Calculated properties

Crystal  Symmetry  Case  Theory  Remark  Result
ScTlS2  R-3m, no. 166  -  PBEsol  -  V/N 22 Å3/atom
SnBiSbS4  -  sheet, parallel-stacked bilayer, S on top of S  PBE  doubtful  E_vac − E_CBM 5.1 eV
InGaSe2  -  sheet  PET-MAD-S 1.6+D3(BJ) (machine-learned potential)  -  heat of formation -0.6 eV/atom
Co3Ni3N2  P312  2 + 2 superlattice  PBEsol  -  V/N 9 Å3/atom
Fe2SbSe  P-6m2, no. 187  -  r²SCAN  doubtful: it includes the strain energy of another functional's geometry  heat of formation 0.2 eV/atom
MnCoPt3Ni3  Pmm2, no. 25  1/1 SL  PET-OMat-S (machine-learned potential)  -  VRH shear modulus G 90.26 GPa; Young's modulus (Voigt–Reuss–Hill average) 230.7 GPa; max. Γ phonon freq. (computed cell) 238.5 cm-1
Pd2SiGe  P2_1/c, no. 14  2/2 SL  PBE  -  density 8.218 g/cc; mean nearest-neighbour distance 2.481 angstrom; cell parameter a 6.941 angstrom; length of lattice vector b 6.337 angstrom; c-axis lattice parameter 5.763 angstrom; β (conventional cell) 90.06 deg
molybdenum ditelluride (MoTe2)  -  sheet, parallel-stacked bilayer, Te on top of Te  PBE  -  E_vac − E_CBM 3.8 eV
CoNiCu  P3m1  -  RPBE  doubtful: it includes the strain energy of another functional's geometry  heat of formation 0.1 eV/atom
Hf2CN  R-3m  -  r²SCAN  -  cell parameter a 3.239 angstrom; c-axis lattice parameter 31.68 angstrom; density 13.26 g/cc; mean nearest-neighbour distance 2.261 angstrom; average distance from Hf to its 6 nearest neighbors 2.289 angstrom
TaNbCTe  Imm2, no. 44  -  PET-OMAD-S (machine-learned potential)  -  heat of formation -0.1 eV/atom
Mn2SbAs  P-3m1, no. 164  2/2 SL  PBEsol  -  electronic density of states near the Fermi level (within about 0.4 eV) 0.811 states/eV per atom; spin polarisation of the electronic states near the Fermi level -32.29 %; maximum local spin moment 2.645 μ_B
CdHgSSe  R3m, no. 160  -  PET-OMat-S (machine-learned potential)  -  heat of formation -0.4 eV/atom
SnSSe  -  sheet, two layers, parallel, S over Se  PBE+D3(BJ)  -  cell parameter a 3.735 angstrom; mean nearest-neighbour distance 2.637 angstrom; thickness t measured between outermost atomic centres 9.815 angstrom; center-to-center interlayer distance 6.730 angstrom
K2TlInO2Se2  Pmm2, no. 25  2/2 SL  PBEsol  -  electronic density of states near the Fermi level (within about 0.4 eV) 0.205 states/eV per atom
CdZnSe2  P-4m2, no. 115  -  Stillinger-Weber (force field)  -  V/N 25 Å3/atom